DFT results

* B2 AlIr: optB88-vdW (remark: doubtful) mean Fermi velocity ⟨vF⟩ 3.733 10⁵ m/s
* orthorhombic Ag₂GeSTe₂ (space group #36), +0.8% [100] uniaxial strain: DFT-PBEsol optical reflectivity at a wavelength of 589 nm 30.19 %, optical constant n at 589 nm 2.920, k (589 nm) 1.169, optical constant n at 193 nm 1.542, k (193 nm) 1.954
* cubic I₆MnRb₂ (space group #225), lattice fixed to that of K₂MnI₆: vdW-DF2 density of states within about 0.2 eV of the Fermi energy 0.399 states/eV per atom, spin polarisation near the Fermi level 22.07 %, maximum local spin moment 3.339 μB
* monoclinic Ba₂PbSrTe₄ (space group #10): TPSSh theoretical lowest direct band-gap energy E_dir 2.500 eV
* tetragonal Al₃CoMn₂ (space group #123), biaxially strained by +3% in the (001) plane: DFT-PBEsol lattice parameter a 2.850 Å, c-axis lattice parameter 8.981 Å, ρ_calc 5.685 g/cm³, average nearest-neighbor distance 2.494 Å, smallest first-neighbour distance of manganese 2.538 Å, longest Mn–X distance (X = first-shell neighbor) 2.850 Å
* Pd2Se (space group P63/mmc): DFT (r2SCAN) ΔEf -0.2 eV/atom
* AuInS2 (space group P42/m), -0.5% biaxial strain in the (001) plane: DFT (r2SCAN) (remark: doubtful: it relaxed to a cell whose proportions differ from the given one's by over 8%) theoretical bandgap energy 3.1 eV
* tetragonal As₄Ca₂Ir₃ (space group #99), -1.5% [001] uniaxial strain: DFT (LDA) density of states within about 0.2 eV of the Fermi energy 0.406 states/eV per atom